DFT results

Q: What does mBJ give for MnGaSe2I (space group P2/m)?
A: The largest spin moment on one atom is 4.240 μB.

Task: estimate the PBE0@PBE result for t-zirconia (-1.5% equibiaxial strain in (001)).
Answer: calculated band gap 6.90 eV
In experiments on unstrained ZrO2 (tetragonal, P42/nmc), the band gap is 5.8 eV.

Q: What does PET-OMAD-S+D3(BJ) (machine-learned potential) give for Al1 Se4 V1 (space group No. 82)?
A: The volume is 23.3 Å³ per atom.

Task: estimate the DFT-PBE result for Ge4 Pd3 Pt1 (space group No. 6) ((001)-plane biaxial strain: -3%, cell clamped out of plane).
Answer: calculated band gap 0.00 eV

Q: What does DFT-PBE give for Bi1 Cs2 F6 Rb1 (space group No. 225)?
A: The energy of formation is -2.64 eV per atom.

Q: What does PBE+D3(BJ) give for I6 Pb2 Zn1 (space group No. 156)?
A: The hole mass (harmonic mean over directions) is 0.642 m_e.

Task: estimate the MACE-MPA-0 (machine-learned potential) result for ordered Hf0.25Zr0.75O2 (space group No. 71).
Answer: lowest optical phonon at the zone centre (negative if imaginary) 65.69 cm⁻¹

Task: estimate the CHGNet 0.3.0 (machine-learned potential) result for Al2 N1 P1 (space group No. 160) (remark: doubtful: it relaxed to a cell whose proportions differ from the given one's by over 8%; without LO-TO splitting).
Answer: top optical phonon 449 cm⁻¹

Task: estimate the PET-MAD-S 1.6 (machine-learned potential) result for C2 N3 Zr5 (space group No. 166) (-1.5% equibiaxial strain in (0001)).
Answer: volume 12.3 Å³ per atom

Task: estimate the DFT-PBEsol result for Co2 Ge3 Pt2 Si1 (space group No. 6).
Answer: volume 14.2 Å³ per atom

Task: estimate the DFT-PBE result for Cr1 Se2 Ti1 (space group No. 164) (remark: doubtful).
Answer: lattice constant a 3.673 Å

Task: estimate the DFT (r2SCAN) result for Nb2TiWO8 (space group Cm) (-1.5% uniaxial strain along [001]).
Answer: longest distance from Ti to its first shell of neighbours 2.272 Å and mean transverse strain 0.497 %